Computed values

Calculations on the reaction N2H4(g) → NH2* + NH2* (dissociative adsorption; NH2 goes to the Ga atom and NH2 to the N atom) at two bonded surface atoms (bare Ga and bare N) on clean GaN(10-10) (1.32 nm² cell) with r2SCAN+rVV10 yield a d(N-Ga) of the new bond, product of 1.85 Å and a new N-N bond length in the product of 1.48 Å.